We ran DFT-PBEsol on Ga grain-boundary diffusion in the (10-12)[1-210] symmetric tilt GB of HCP Ru (remark: the same calculation in r2SCAN missed its lab check; may depend on the cell's width) and found that its migration activation energy Em of interstitial(cy) Ga parallel to [10-1-1] is 1.84 eV.